Calculated properties

K2UBr4Cl2 [C2/m, #12] by r²SCAN+U shifted to the HSE06 gap → onset of direct absorption at 1 per μm 3.22 eV, calculated onset above band gap 0.18 eV, onset of direct absorption at 10 per μm 4.45 eV, direct absorption at 589 nm 0.00 per μm, efficiency of an ideal solar cell 0.5 μm thick by direct absorption 0.6 %
ZrCrNi4 [F-43m] by r2SCAN meta-GGA → states at the Fermi level 0.67 per eV per atom